DFT results

At the r2SCAN level, amorphous 46Bi₂O₃-35TiO₂-19GeO₂ (mol%) (remark: a learned potential made the glass) shows a static dielectric constant of 27.517.
According to r2SCAN, a-Sb₂₅Se₄₄S₃₁ has a static dielectric constant of 14.388.
At the r2SCAN level, a-As₈Sb₈Te₈₄ shows a static dielectric constant of 31.945.
At the r2SCAN level, a-Sb₂₂Te₆₅Se₁₃ shows a static dielectric constant of 33.959.
According to r2SCAN, amorphous 42.9Bi₂O₃-57.1ZrO₂ (mol%) (remark: a learned potential made the glass) has a static dielectric constant of 25.610.
According to r2SCAN, a-In₁₄Sb₁₀Te₇₆ has a static dielectric constant of 32.325.
At the r2SCAN level, a-Ga₂₄Sb₉Se₆₇ shows a static dielectric constant of 15.176.
At the r2SCAN level, amorphous In14Ga8Te73Se5 shows a static dielectric constant of 28.286.